DFT results

compound, symmetry, case, functional, remark, surface energy γ [J m-2]
As1 Au2 P1 Sr2, No. 187, "(11-20) surface plane, 4.4-Å-thick slab", r2SCAN+SOC, doubtful: it includes the strain energy of another functional's geometry, 0.85
Mo2 Ni1, No. 140, "(101) surface plane, 3.7-Å-thick slab", r2SCAN, -, 2.72
Hf2ZrNbN4, P-6m2, "(11-20) surface, 4.6 Å film", r2SCAN, -, 2.52
Cr2Ta2C3, C2/m, "(001) surface, 9.7 Å film", PBEsol+SOC, -, 2.53
Pt4 Rh3 Ru2, No. 12, "(100) surface plane, 16.4-Å-thick slab", optB88-vdW, doubtful: it includes the strain energy of another functional's geometry, 2.96
Al4 As1 Ga1 P4, No. 8, "(010) surface plane, 5.8-Å-thick slab", r2SCAN, -, 1.04
Hf1 Ir1 Sn1, No. 216, "(110) surface plane, 8.9-Å-thick slab", mBEEF, doubtful: it includes the strain energy of another functional's geometry, 1.67
Ir3 Sc2 Y1, No. 123, "(110) surface plane, 4.6-Å-thick slab", PBEsol, -, 1.66
Cu1 F3 Fr1, No. 140, "(100) surface plane, 9.9-Å-thick slab", r2SCAN, -, 0.24
Cu1 Pt2 Zn1, No. 139, "(100) surface plane, 5.9-Å-thick slab", r2SCAN+SOC, doubtful: it includes the strain energy of another functional's geometry, 1.93
WAlO4, C2/m, "(110) surface, 14.5 Å film", MS0, doubtful: it includes the strain energy of another functional's geometry, 1.54
C2 Sn2 Ta3 Ti1, No. 156, "(11-20) surface plane, 4.8-Å-thick slab", HSE06, doubtful: it includes the strain energy of another functional's geometry, 2.12
Nb1 Sc2 Si2, No. 127, "(100) surface plane, 13.7-Å-thick slab", r2SCAN, -, 2.24
Bi2 Mg1 Sn1, No. 122, "(110) surface plane, 14.2-Å-thick slab", r2SCAN, -, 0.40
Al1 Au4 Y5, No. 123, "(101) surface plane, 13.9-Å-thick slab", HSE06, doubtful: it includes the strain energy of another functional's geometry, 1.36
SmScSi, I4/mmm, "(100) surface, 4.2 Å film", PBEsol, -, 1.07